At the rev-vdW-DF2 on r²SCAN+rVV10 geometries level, one Re atom on defect-free freestanding single-layer 1H-WSe2 (remark: not checked against measurements; a lower state that displaces an atom of the sheet isn't counted) shows an E_b for penetration through the sheet, from the most stable site of 1.15 eV.

At the r²SCAN+rVV10 level, one Mo atom on free-standing monolayer 1H-MoS2 with O in place of one S of the upper face (remark: not checked against measurements; assumes that the spin changes freely) shows an E_b for penetration through the sheet, from the most stable site of 3.42 eV.